cubic KBH4(110) (F-43m), 7.1 Å thick film
functional: RPBE+D3
surface energy: 0.29 J/m²

antifluorite K2PtCl6(110) (Fm-3m), 10.3 Å thick film
functional: BLYP
electron affinity: 4.69 eV

SiAl7 (P4/mmm)
functional: GGA-PBE
density of states within about 0.4 eV of the Fermi level: 0.407 states/eV per atom

Zn3CdCl8 (R-3m), sheet, 2 layers
functional: r2SCAN+D3(BJ)
ionization energy: 8.16 eV

Li2ScBiS4 (C2/m)
functional: HSEsol
calculated smallest direct gap: 2.735 eV

hexagonal diamond Sn, As_Sn center, As doping level: 25%
functional: DFT-LDA
remark: doubtful
density of states within about 0.4 eV of the Fermi level: 0.318 states/eV per atom

Ca2SbCl (P3m1)
functional: PET-MAD-S 1.6 (machine-learned potential)
shear modulus (Hill average): 6.57 GPa
Young's modulus (Hill average): 18.33 GPa
elastic constant C11: 46.41 GPa
elastic constant C12: 19.30 GPa
elastic constant C13: 20.02 GPa
elastic constant C33: 48.89 GPa

Mg5Pb(10-10) (P-62m), 4.8 Å thick film
functional: DFT-LDA
work function: 3.65 eV